Computed values

formula & case & method & remark & C_Q (e²qQ/h) of ¹¹⁵In [MHz] \\
\hline
amorphous InGaZnO4 of low density (5.24 g/cm³) & In atom (bonded to 5 O at 2.05 to 2.19 Å), defect-free, quenched sample 4 & LAK on r²SCAN geometries & such values missed their lab check, which had only other elements; a learned potential made the glass & 164 \\